freestanding polar orthorhombic (Pmn2_1) HfO<sub>2</sub> (011) slab with 5 cation layers, indexed on a 3.4 × 5.1 × 3.8 Å cell, with 4 H2O taken up on each face per 43 Å² cell, faces named by its polarization as cut by r2SCAN+rVV10 (remark: not checked against measurements; the film left that phase as it relaxed, and what it became depends on the search) → ⟨q<sub>Bader</sub>⟩ of cations in cation layer 1 (numbered from the surface that P points to) 2.66 e, ⟨q<sub>Bader</sub>⟩ of cations in cation layer 2 (numbered from the surface that P points to) 2.66 e, ⟨q<sub>Bader</sub>⟩ of cations in cation layer 3 (numbered from the surface that P points to) 2.66 e, ⟨q<sub>Bader</sub>⟩ of cations in cation layer 4 (numbered from the surface that P points to) 2.66 e, ⟨q<sub>Bader</sub>⟩ of cations in cation layer 5 (numbered from the surface that P points to) 2.66 e
Si substituting for one Co atom at a depth of 4.1 Å in Al/Co-terminated CoAl(110) by BEEF-vdW on rescaled rev-vdW-DF2 geometries (remark: the same calculation in rev-vdW-DF2 missed its lab check on pure metals) → ΔE for host + Si(s) → host with Si replacing one Co + Co(s, ferromagnetic) 2.15 eV
reaction Ni(CH<sub>2</sub>CHCH)* → Ni* + CH<sub>2</sub>CHCH* on Al/Ni-terminated NiAl(110) by harmonic transition-state theory on rev-vdW-DF2 (remark: this method missed its lab check on barriers) → log10 k<sub>f</sub>(200 °C) in s⁻¹ 3.6, log10 k<sub>f</sub>(300 °C) in s⁻¹ 5.2, log10 k<sub>f</sub>(400 °C) in s⁻¹ 6.4, log10 k<sub>b</sub> (s⁻¹ per site, unit coverages) at 300 °C 9.7
cleavage of the Si–C bond in SiF<sub>3</sub>-CH<sub>3</sub>, a molecular model of low-k organosilicate glass, by the OH⁻ ion in water, 1 further explicit water, etchant at 1 mol/L, associative path by DLPNO-CCSD(T)/CBS//B3LYP-D4 plus ωB97M-V/SMD solvation (remark: this method missed its lab check; with so few waters the separated reactants lie too high, so the etchant seems too reactive) → Gibbs free energy of the reactant complex relative to the separated reactants at 25 °C 30.3 kJ/mol, ΔG at 25 °C from the separated reactants to the first transition state (Si–O bond formation with hydrogen transfer) 33.7 kJ/mol, free energy of the adduct intermediate relative to the isolated reactants at 25 °C -72.1 kJ/mol, Gibbs energy of the second transition state relative to the separated reactants (Si-O forms, Si-C breaks and H transfer, 25 °C) 81.3 kJ/mol, product-complex free energy at 25 °C, referenced to the free reactants -178.9 kJ/mol
elementary step CNH(ads) → NH(ads) + C(ads) on tetragonal WSi<sub>2</sub>(112) with Si termination by r2SCAN+rVV10//rev-vdW-DF2 (remark: not checked against measurements; the surface itself rearranges) → reaction energy E<sub>rxn</sub>, non-interacting separate adsorbates -0.29 eV
OH⁻-mediated Si–O bond scission in the SiO<sub>2</sub> model cluster Si(OSiH<sub>3</sub>)<sub>2</sub>F-OSiH<sub>3</sub> in water, associative pathway, 3 additional explicit waters, etchant concentration 1 mol/L by LC-ωPBE-D3(BJ)/SMD//B3LYP-D4 (remark: this method missed its lab check; the change with temperature is unreliable) → log10 of the pseudo-first-order Eyring rate constant per bond in s⁻¹ at 80 °C and 1 mol/L etchant 4.4
cyclo[CCCH<sub>2</sub>CH<sub>2</sub>CCHCH<sub>2</sub>CH<sub>2</sub>](ads) + O(ads) → cyclo[CCCH<sub>2</sub>CH<sub>2</sub>CHCCH<sub>2</sub>CH](ads) + OH(ads) on Ir(211) by rev-vdW-DF2 (remark: the barrier may be too low, as DFT didn't follow the whole path) → breaking C-H bond distance at the TS 1.63 angstrom, H-O separation at the saddle point for the nascent bond 1.08 angstrom, modulus of the imaginary harmonic frequency of the transition structure on a rigid slab 441 1/cm, net atomic Bader charges summed over the adsorbate in the transition state -0.99 e, ZPE correction to E<sub>a</sub>,fwd -0.16 eV
a regular Al-O bond near the interface of amorphous Al2O3 on amorphous InGa3Zn2O8, 0.1 Å into the amorphous InGa3Zn2O8 from interface 1, total charge 0, reaction: among the atoms of Al-O + H2, a step that breaks In-O and H-H and forms In-H, Zn-O and O-H by DFT-HSE06 (remark: one path at one site in one model; not checked against measurements) → energy of the final state relative to the initial state 0.89 eV
gaseous PdS, name: palladium monosulfide by r2SCAN-D4//ωB97X-D3(BJ) (remark: not checked against measurements) → ionisation energy (vertical) 8.61 eV, adiabatic ionization energy (AIE) 8.61 eV, vertical electron affinity (VEA) 1.85 eV, EA (adiabatic) 1.86 eV, vertical detachment energy of the anion 1.88 eV
a-SiO<sub>2</sub> surface at a coverage of 4.1 OH/nm², band of the symmetric Si-O stretch of OH bonded to Si (mixed with the Si-O stretch of OH bonded to Si; motion of the slab's own bonds; one mode per cell), 1.5 nm² per periodic cell by rev-vdW-DF2 (remark: such values missed their lab check in r2SCAN+rVV10; one small patch, and a learned potential made the glass) → ω<sub>harm</sub> 872 1/cm
In-Ga-Zn oxide (amorphous, 4:2:3 metal atomic ratio), O atom (neighbours Ga at 1.79 Å (which has 4 O), Zn at 2.03 Å (4 O), In at 2.06 Å (5 O); 2.32 Å from the defect) at an O vacancy (charge +2; the missing O was bonded to 2 In, 1 Ga and 1 Zn; nearest metals Ga at 2.1 Å, In at 2.4 Å, In at 2.5 Å, Zn at 2.7 Å and In at 3.0 Å) by DFT-r2SCAN (remark: such values missed their lab check; a learned potential made the glass) → ¹⁷O quadrupole coupling constant (C_Q) 5.85 MHz, quadrupole asymmetry parameter η 0.69
In-Ga-Zn oxide (amorphous, 1:3:6 metal atomic ratio), random atom, free of defects by r2SCAN ΔSCF (remark: not checked against measurements; a learned potential made the glass) → highest of 32 site-resolved oxygen 1s binding-energy shifts, with the oxygen mean in the defect-free film taken as zero 0.78 eV, site-to-site variation (1σ) in the O 1s core-level shift across 32 sites 0.42 eV, average O 1s BE shift for the 4 sites with 2 Ga and 1 Zn nearest neighbors (vs. the O mean in the defect-free film) 0.36 eV, average O 1s BE shift for the 3 sites with 1 Ga and 2 Zn nearest neighbors (vs. the O mean in the defect-free film) -0.16 eV, average O 1s BE shift for the 5 sites with 1 Ga and 3 Zn nearest neighbors (vs. the O mean in the defect-free film) 0.07 eV, O 1s BE shift vs. the defect-free film's O mean (average of the 6 sites with 1 In, 1 Ga, and 2 Zn nearest neighbors) 0.04 eV